1. Mo at the Σ5 (001) twist grain boundary in fcc Ir, one solute atom per 0.74 nm²: RPBE (remark: the same calculation in r2SCAN missed its lab check) min E_seg vs. substitutional solute in bulk Ir (E_seg < 0: segregation favored) -0.18 eV